Calculated properties

formula & symmetry & case & functional & remark & log₁₀(N$_{vac}$/N$_{host}$) for a trapped F fraction of 0.5 at T = 100 °C & log₁₀(N$_{vac}$/N$_{host}$) for a trapped F fraction of 0.5 at T = 400 °C & log₁₀(N$_{vac}$/N$_{host}$) for a trapped F fraction of 0.5 at T = 800 °C \\
\hline
trigonal Nb$_2$N (niobium subnitride) & P$\bar{3}$1m & bound F–vacancy pair, with the vacancy on the N site,, minimum-energy site among the crystallographically distinct N positions & RPBE on rescaled r2SCAN geometries & not checked against measurements & -14.3 & -8.3 & -5.4 \\